Simulation summary

reconstructed β-Si$_3$N$_4$(0001) without any termination, one impact of a neutral 5 eV O atom, incident along the normal, aimed at a point 0.1 Å from the highest Si atom, on a line that passes 0.10 Å from Si 0.6 Å below the top and 1.66 Å from N at the top, slab at 0 K; r2SCAN+rVV10 on r2SCAN geometries (remark: not checked against measurements; one trajectory, not a mean); lasting ΔE: relaxed slab with O and whatever it lost, at rest, minus pristine slab and free O -3.61 eV
bare Si0.5Ge0.5(100), with buckled dimers (p(2×2)), one impact of a neutral 50 eV Ar atom, incident along the normal, on a line that passes 0.80 Å from Ge at the top and 1.81 Å from Ge 1.5 Å below the top, slab at 0 K; PBEsol on r2SCAN geometries (remark: not checked against measurements; not converged with the k-mesh; one trajectory, not a mean); net impact-induced energy change after slab relaxation, counting departed species at rest and taking the unimpacted slab plus free projectile as zero 11.46 eV
fluorinated monoclinic HfO2(-111), with 18.3 F per nm², one impact of a neutral 25 eV Ar atom, incident at 75° from the normal, on a line that passes 0.66 Å from F 1.8 Å above the top and 1.29 Å from F 1.0 Å above the top, slab at 0 K; PBEsol on r2SCAN geometries (remark: not checked against measurements; one trajectory, not a mean; too near zero to tell its sign); net impact-induced energy change after slab relaxation, counting departed species at rest and taking the unimpacted slab plus free projectile as zero 0.35 eV
bare Si(100)-p(2×2) surface with asymmetric dimers, one impact of a neutral 25 eV Kr atom, incident along the normal, on a line that passes 1.79 Å from Si at the top and 0.84 Å from Si 1.4 Å below the top, slab at 0 K; RPBE on r2SCAN geometries (remark: not checked against measurements; not converged with the k-mesh; one trajectory, not a mean); net impact-induced energy change after slab relaxation, counting departed species at rest and taking the unimpacted slab plus free projectile as zero 2.04 eV
bare Al(100), one impact of a neutral 25 eV Ar atom, incident along the normal, on a line that passes 1.06 Å from Al at the top and 1.96 Å from Al at the top, slab at 0 K; PBEsol on r2SCAN geometries (remark: not checked against measurements; one trajectory, not a mean); net impact-induced energy change after slab relaxation, counting departed species at rest and taking the unimpacted slab plus free projectile as zero 1.32 eV